Computed values

Ni3Pt2Co2 [I4/mmm] | PET-OMat-S (machine-learned potential) | ΔE_f 0.01 eV/atom
Mo4Ta5 [I4/mmm] | DFT-HSE06 (remark: doubtful: it includes the strain energy of another functional's geometry) | ΔE_f -0.18 eV/atom
Sr2SbBr [I4_1/amd] | DFT-HSE06 | ΔE_f -1.66 eV/atom
ZnRu5NiHf [Amm2] | MACE-MPA-0 (machine-learned potential) | ΔE_f -0.04 eV/atom
Cu2Mg2Ca [I4/mmm] | OFR2 (remark: doubtful: it includes the strain energy of another functional's geometry) | ΔE_f -0.06 eV/atom
Cu6Pd5Fe [Immm] | MACE-MPA-0 (machine-learned potential) | ΔE_f -0.08 eV/atom
Nb3TiCN3 [R3m] | DFT-PBEsol | ΔE_f -1.24 eV/atom
Pb3BeS4 [P-43m] | DFT-PBEsol | ΔE_f -0.38 eV/atom